formula; case; theory; remark; Ea relative to separately adsorbed reactants [eV]
reaction Rh(acac)(CO)2* + O* → Rh(acac)(CO)* + CO2* on Rh(111); acac: acetylacetonate; rev-vdW-DF2; "this method missed its lab check; the saddle is only one stage's, and another may be higher; DFT didn't follow the whole path"; 1.23
the reaction MoO2Br2* + AlH2* → AlH2Br* + MoO2Br* on Mo(110); -; optB88-vdW//rev-vdW-DF2; "the same calculation in rev-vdW-DF2 missed its lab check; only an estimate, as no saddle converged"; 0.76
the reaction CH3C(C)CHC(C)CH* + O* → CH3C(C)CHC(C)C* + OH* on Ru(0001); -; r²SCAN+rVV10//rev-vdW-DF2; the same calculation in rev-vdW-DF2 missed its lab check; 1.88
surface reaction H2O(ads) + O(ads) → 2 OH(ads) on Ir(111); -; optB88-vdW//rev-vdW-DF2; "the same calculation in rev-vdW-DF2 missed its lab check; the top lies below the separated reactants or products"; 0.28